Simulation summary

formula; space group; method; lattice constant a [Å]; lattice constant b [Å]; lattice constant c [Å]; density [g/cm³]; mean distance to the nearest neighbour [Å]; β of the conventional cell [°]
niobium chromium telluride (NbCrTe5); P21/m, #11; DFT (PBEsol); 9.796; 3.704; 11.17; 7.114; 2.735; 115.6